Calculated properties

formula  case  functional  remark  lowest-formation-energy charge state with the Fermi level at the valence band edge of 4H-SiC [e]  stable charge state for E_F at the 4H-SiC conduction band minimum [e]
O vacancy near the SiO2 interface on the polar faces of 4H-SiC (model 3)  depth 3.8 Å from interface 1 into amorphous SiO2, 4H-SiC Si face (0001), site bonded to 2 Si  HISS  one site in one model; shallow levels aren't counted; includes a wider rearrangement of the stack; its rebonding leaves an atom further out short of a bond  2  0.00